Calculated properties

## Ca2IrGa7 in P-4m2
r²SCAN results
crystal density: 6.69 g/cm³

## La2Pd3GeSi4 in P-4m2
r²SCAN results
crystal density: 7.00 g/cm³

## Zr5Ga4 in P63/mcm
r²SCAN results
crystal density: 6.97 g/cm³

## ordered Hg0.5Cd0.5Te in Pnma
r²SCAN+rVV10 results
crystal density: 5.89 g/cm³

## La2Mg6Ag3 in P-62m
r²SCAN results
crystal density: 4.51 g/cm³

## SrAl2Sn2 in P-3m1
r²SCAN results
crystal density: 4.48 g/cm³

## Yb4Rh7As6 in Im-3m
r²SCAN results
crystal density: 10.7 g/cm³

## CaCr2O2(PO4)2 in Fddd
r²SCAN+U results
crystal density: 3.78 g/cm³

## Mg2NbN3 in C2/m
r²SCAN results
crystal density: 4.88 g/cm³

## YBiS in P4/nmm
r²SCAN+rVV10 results
remark: elastically unstable
crystal density: 6.36 g/cm³

## AgCuGeF6 in P-31c
r²SCAN results
crystal density: 4.77 g/cm³

## AgTeF5 in Pnma
r²SCAN+rVV10 results
crystal density: 5.52 g/cm³

## Ca2Ni3AlP4 in P-4m2
r²SCAN results
crystal density: 4.51 g/cm³

## AuBi in Cmcm
r²SCAN results
remark: elastically unstable
crystal density: 13.9 g/cm³

## WMo2Te4Se2 in P3m1
r²SCAN+rVV10 results
crystal density: 7.83 g/cm³

## RbMnBr3 in P63/mmc
r²SCAN+U+rVV10 results
remark: elastically unstable
crystal density: 4.13 g/cm³
experimental value: density = 4 g/cm³ (CsNiCl3 type, X-ray diffraction)